Computed values

H diffusing along the (20-21)[1-210] STGB of hcp Ru by RPBE (remark: the same calculation in r2SCAN missed its lab check) => segregation energy from its most stable site in bulk Ru (negative if bound) -0.23 eV